compound & symmetry & theory & result \\
\hline
KCuCrSe3 & P21/m & DFT-r2SCAN & J$_s$ 0.21 T; spin polarization at the Fermi level 23 % \\
monoclinic NpPbNa$_2$Br$_8$ & P2/m & r2SCAN+U & J$_s$ 0.084 T \\
cubic PtFe$_4$Nb & F-43m & DFT-r2SCAN & J$_s$ 1.36 T; spin polarization at the Fermi level 2 % \\
orthorhombic Mn$_4$La$_3$BaO$_{12}$ & Pmm2 & r2SCAN+U & J$_s$ 0.73 T; spin polarization at the Fermi level 100 % \\
Y3Pd & Pnma & DFT-r2SCAN & J$_s$ 0.075 T; spin polarization at the Fermi level 7 % \\
hexagonal RhNi$_6$Fe & P-6m2 & DFT-r2SCAN & J$_s$ 1.13 T; spin polarization at the Fermi level -67 % \\
tetragonal Co$_3$Ta & I4/mmm & DFT-r2SCAN & J$_s$ 0.63 T; spin polarization at the Fermi level -60 % \\
tetragonal IrMn$_2$Ti$_3$ & P4/mmm & DFT-r2SCAN & J$_s$ 0.098 T; spin polarization at the Fermi level -64 % \\